r2SCAN molecular dynamics predicts that a recoil event initiated on the silicon sublattice of cubic Si (elemental silicon) (Fd-3m, cubic) (4-fold coordinated by Si, 144 atoms in the cell, 0 K, knock-on direction ≈3° from [311] and 32° from an outward bond vector, Si atom 2.0 Å ahead and 1.2 Å off that line, one run with recoil energy 24.8 eV) (remark: from the last frame, without relaxing) has a final number of silicon vacancies (V_Si) of 1, a final N_int + N_off-site + N_antisite of 1, a number of atoms that replaced another atom of the same element of 2 and a final PKA displacement of 5.4 Å.